DFT results

SevenNet-0 (machine-learned potential) predicts that Zn3Cu (P63/mmc) has a ΔE_f of -0.08 eV/atom. Experiment gives Zn3Cu (phase not stated) a formation enthalpy of -33.5 kJ/mol (298 K).
HSE06@PBE gives K5AuPSb (P63mc) (on the lattice of K5AuPAs) a calculated E_gap of 1.63 eV.
PBEsol gives fluorite-type Al2Pt (Fm-3m) a lowest zone-centre optic mode frequency (negative when imaginary) of 239.1 1/cm.
PBE gives Cr2AsP7 (Cc) a net magnetic moment μ of 0.20 μ_B/atom.